Calculated properties

La2CoGaO6 (R-3), at 600 K / r²SCAN+U / phonon thermal conductivity: 1.9 W m-1 K-1 / κ_L (isotopically pure): 1.9 W m-1 K-1 / lattice thermal conductivity κ_L for 100 nm grains: 1.8 W m-1 K-1 / lattice thermal diffusivity α_L: 0.56 mm²/s / isochoric heat capacity per unit volume: 3.42 MJ/(m³ K) / mode-heat-capacity-weighted average anharmonic linewidth as a percentage of frequency: 6.9
Bi₃Se₄Br (C2/m), evaluated at temperature T = 600 K / r²SCAN+rVV10 / phonon thermal conductivity: 0.47 W m-1 K-1 / κ_L (isotopically pure): 0.47 W m-1 K-1 / lattice thermal conductivity κ_L for 100 nm grains: 0.43 W m-1 K-1 / lattice thermal diffusivity α_L: 0.33 mm²/s / isochoric heat capacity per unit volume: 1.43 MJ/(m³ K) / mode-heat-capacity-weighted average anharmonic linewidth as a percentage of frequency: 7.4
YOCl (R-3m), at 600 K / r²SCAN+rVV10 / phonon thermal conductivity: 6.3 W m-1 K-1 / κ_L (isotopically pure): 6.3 W m-1 K-1 / lattice thermal conductivity κ_L for 100 nm grains: 4.7 W m-1 K-1 / lattice thermal diffusivity α_L: 3.0 mm²/s / isochoric heat capacity per unit volume: 2.07 MJ/(m³ K) / mode-heat-capacity-weighted average anharmonic linewidth as a percentage of frequency: 2.8
MoTiCrO₆ (P4₂nm), evaluated at temperature T = 300 K / r²SCAN+U / phonon thermal conductivity: 6.4 W m-1 K-1 / κ_L (isotopically pure): 6.4 W m-1 K-1 / lattice thermal conductivity κ_L for 100 nm grains: 4.5 W m-1 K-1 / lattice thermal diffusivity α_L: 2.2 mm²/s / isochoric heat capacity per unit volume: 2.89 MJ/(m³ K) / mode-heat-capacity-weighted average anharmonic linewidth as a percentage of frequency: 4.0
Gd6IrO12 (R-3), at 600 K / r²SCAN / κ_ph ∥ a: 2.4 W m-1 K-1 / lattice thermal conductivity along the b axis: 2.4 W m-1 K-1 / κ_lat (c axis): 2.9 W m-1 K-1
CuSeO₄ (P2₁/m), evaluated at temperature T = 600 K / r²SCAN / phonon thermal conductivity: 1.8 W m-1 K-1 / κ_L (isotopically pure): 1.8 W m-1 K-1 / lattice thermal conductivity κ_L for 100 nm grains: 1.6 W m-1 K-1 / lattice thermal diffusivity α_L: 0.57 mm²/s / isochoric heat capacity per unit volume: 3.09 MJ/(m³ K) / mode-heat-capacity-weighted average anharmonic linewidth as a percentage of frequency: 6.3
VZn₂O₄ (C2/m), evaluated at temperature T = 300 K / r²SCAN+U / κ_ph ∥ a: 2.8 W m-1 K-1 / lattice thermal conductivity along the b axis: 6.9 W m-1 K-1 / κ_lat (c axis): 3.7 W m-1 K-1
CuMgSe₂O₈ (P2₁/c), evaluated at temperature T = 600 K / r²SCAN / κ_ph ∥ a: 2.2 W m-1 K-1 / lattice thermal conductivity along the b axis: 2.4 W m-1 K-1 / κ_lat (c axis): 2.5 W m-1 K-1
HgPb₂O₂I₂ (C2/m), evaluated at temperature T = 600 K / r²SCAN+rVV10 / κ_ph ∥ a: 0.97 W m-1 K-1
ZnSrPF (P4/nmm), evaluated at temperature T = 300 K / r²SCAN / phonon thermal conductivity: 6.0 W m-1 K-1 / κ_L (isotopically pure): 6.1 W m-1 K-1 / lattice thermal conductivity κ_L for 100 nm grains: 4.1 W m-1 K-1 / lattice thermal diffusivity α_L: 2.9 mm²/s / isochoric heat capacity per unit volume: 2.10 MJ/(m³ K) / mode-heat-capacity-weighted average anharmonic linewidth as a percentage of frequency: 2.1
Bi2FePd3O8 (P-1), at 300 K / r²SCAN+U (remark: metallic, and in good metals electrons carry most of the heat; the lattice part leaves out scattering by electrons, so may be too high) / phonon thermal conductivity: 4.8 W m-1 K-1 / κ_L (isotopically pure): 4.8 W m-1 K-1 / lattice thermal conductivity κ_L for 100 nm grains: 3.3 W m-1 K-1 / lattice thermal diffusivity α_L: 1.8 mm²/s / isochoric heat capacity per unit volume: 2.62 MJ/(m³ K) / mode-heat-capacity-weighted average anharmonic linewidth as a percentage of frequency: 1.7
AlCdCe₃S₇ (P6₃), evaluated at temperature T = 600 K / r²SCAN / κ_ph ∥ a: 0.73 W m-1 K-1 / lattice thermal conductivity along the b axis: 0.73 W m-1 K-1 / κ_lat (c axis): 0.92 W m-1 K-1
MgCu₂O₄ (I4₁/amd), evaluated at temperature T = 300 K / r²SCAN / phonon thermal conductivity: 26 W m-1 K-1 / κ_L (isotopically pure): 27 W m-1 K-1 / lattice thermal conductivity κ_L for 100 nm grains: 17 W m-1 K-1 / lattice thermal diffusivity α_L: 9.7 mm²/s / isochoric heat capacity per unit volume: 2.70 MJ/(m³ K) / mode-heat-capacity-weighted average anharmonic linewidth as a percentage of frequency: 0.98
Ba3ZnRu2O9 (P63/mmc), at 300 K / r²SCAN / phonon thermal conductivity: 3.0 W m-1 K-1 / κ_L (isotopically pure): 3.0 W m-1 K-1 / lattice thermal conductivity κ_L for 100 nm grains: 2.4 W m-1 K-1 / lattice thermal diffusivity α_L: 1.2 mm²/s / isochoric heat capacity per unit volume: 2.49 MJ/(m³ K) / mode-heat-capacity-weighted average anharmonic linewidth as a percentage of frequency: 2.3
Ag2FeSnS4 (I-42m), at 300 K / r²SCAN / phonon thermal conductivity: 1.4 W m-1 K-1 / κ_L (isotopically pure): 1.4 W m-1 K-1 / lattice thermal conductivity κ_L for 100 nm grains: 0.99 W m-1 K-1 / lattice thermal diffusivity α_L: 0.83 mm²/s / isochoric heat capacity per unit volume: 1.68 MJ/(m³ K) / mode-heat-capacity-weighted average anharmonic linewidth as a percentage of frequency: 3.9
CoLaSrO₄ (Cmcm), evaluated at temperature T = 300 K / r²SCAN+U / phonon thermal conductivity: 4.4 W m-1 K-1 / κ_L (isotopically pure): 4.4 W m-1 K-1 / lattice thermal conductivity κ_L for 100 nm grains: 3.3 W m-1 K-1 / lattice thermal diffusivity α_L: 1.6 mm²/s / isochoric heat capacity per unit volume: 2.67 MJ/(m³ K) / mode-heat-capacity-weighted average anharmonic linewidth as a percentage of frequency: 3.5